Computed values

Within r2SCAN, Te_Si (site 2 of 3) in HP2-SiS2 (space group No. 14) (1 in 12) is found to have a lattice constant a of 7.526 Å, a lattice constant b of 7.488 Å, a lattice constant c of 15.47 Å, a mean distance from the doped site to its 4 nearest neighbours of 2.528 Å and a change in volume per atom of 4.446 %.
Within r2SCAN, Ti substituting for V (site 1 of 2) in V3Mo5 (space group P4/mmm) (1 in 12) is found to have a density of states within about 0.4 eV of the Fermi level of 0.630 states/eV per atom.
Within WC, the (11-20) surface plane of BaSrPd2P2 (space group No. 164) (8.3 Å film) is found to have a density of states within about 0.2 eV of the Fermi level of 0.753 states/eV per atom.
Pb_In (6-fold site) in a sheet of In3Se4 (1 in 12) was studied in r2SCAN+rVV10, where its work function equals 5.15 eV.
Within HISS, the (100) surface plane of EuHBr (space group No. 129) (6.1 Å film) is found to have an ionization energy of 4.28 eV.
The (10-10) surface plane of Sc4Ni2ZnGa (space group No. 166) (3.9 Å film) was studied in HSEsol, where its density of states within about 0.2 eV of the Fermi level equals 0.748 states/eV per atom.
Sn_Sb in Al5As3Sb2 (space group No. 8) (1 in 6) was studied in mBJ (remark: doubtful: the moment doesn't fit the electron count, so bands are partly filled on this k-mesh), where its net spin moment of the cell equals 0.667 μB and its largest spin moment on one atom equals 0.144 μB.
V_Mg[0] in Mg3Zr (space group No. 194) (24-atom cell) was studied in PBEsol, where its density of states within about 0.4 eV of the Fermi level equals 0.752 states/eV per atom.
Hf6CoPd2 (space group No. 38) was studied in PET-OMat-S (machine-learned potential), where its shear modulus (Hill average) equals 32.39 GPa, its Young's modulus (Hill average) equals 89.39 GPa, its Poisson's ratio (Hill average) equals 0.380, its longitudinal speed of sound in a polycrystal equals 3.596 km/s, its transverse speed of sound in a polycrystal equals 1.584 km/s and its elastic Debye temperature equals 198.8 K.
P_Ga[0] (site 2 of 4) in Ga4AlP3Sb2 (space group No. 8) (30-atom cell, from the pure elements) was studied in r2SCAN, where its defect formation energy equals 2.24 eV.
The (100) surface of RhAgTe4 (space group P2/m) (15.4 Å film) was studied in HSE06, where its theoretical band gap equals 0.00 eV.
Cd_Mg in MgRh3B (space group No. 5) (1 in 6) was studied in optB86b-vdW (remark: doubtful: it includes the strain energy of another functional's geometry), where its substitution energy equals 0.97 eV.
Within PBEsol, Li_Pb in PbBiO2F (space group No. 11) (1 in 6) is found to have a lattice constant a of 6.493 Å, a lattice constant b of 3.833 Å, a lattice constant c of 7.664 Å, a mean distance from the doped site to its 4 nearest neighbours of 2.064 Å and a change in volume per atom of -1.721 %.
Ge_Al (site 1 of 2) in Sc5Al3N8 (space group No. 10) (1 in 6) was studied in HSE06, where its theoretical widest gap near the Fermi level equals 1.436 eV and its theoretical gap between filled and empty levels equals 0.000 eV.
Within PET-OMat-S (machine-learned potential), S_Se[0] (next to 2 Hf and 1 Zr) in a sheet of Hf2ZrS2Se4 (27-atom cell, from the pure elements) is found to have a defect formation energy of -0.33 eV.
V_In[0] (6-fold site) in In5GaS8 (space group No. 82) (28-atom cell, from the pure elements) was studied in r2SCAN, where its defect formation energy equals -0.37 eV.